DFT results

1. Al3Ga3As5P (space group Cm, #8): AM05 (remark: doubtful: it includes the strain energy of another functional's geometry) E_f -0.39 eV per atom
2. PtIrSi2 (space group Pmc21, #26): PBE E_f -0.73 eV per atom
3. ordered MoGe0.5Si1.5 (space group Amm2, #38): PBEsol E_f -0.49 eV per atom
4. PdTa2S3Se3 (space group Cm), sheet, 1 layer: PET-OMat-S (machine-learned potential) (remark: doubtful: it includes the strain energy of another functional's geometry) E_f -0.77 eV per atom